iron ruthenium telluride (FeRuTe4) in P2/m / DFT-r2SCAN / rms displacement at 298 K (Te, a): 0.062 Å / rms displacement at 298 K (Te, b): 0.065 Å / rms displacement at 298 K (Te, c): 0.061 Å
MgCaSrAsP in Cmc2<sub>1</sub>, orthorhombic / r2SCAN+rVV10 / rms displacement at 298 K (Mg, a): 0.088 Å / rms displacement at 298 K (Mg, b): 0.094 Å / rms displacement at 298 K (Mg, c): 0.109 Å / rms displacement at 298 K (As, a): 0.085 Å / rms displacement at 298 K (As, b): 0.091 Å / rms displacement at 298 K (As, c): 0.089 Å
Al<sub>4</sub>NiYGe<sub>2</sub> in R-3m, rhombohedral / DFT-r2SCAN / rms displacement at 298 K (Ge, c): 0.075 Å / rms displacement at 298 K (Ge, perpendicular to c): 0.075 Å
Zr<sub>2</sub>Sb in I4/mmm, tetragonal / DFT-r2SCAN / rms displacement at 298 K (Zr, c): 0.070 Å / rms displacement at 298 K (Zr, perpendicular to c): 0.097 Å / rms displacement at 298 K (Sb, c): 0.067 Å / rms displacement at 298 K (Sb, perpendicular to c): 0.084 Å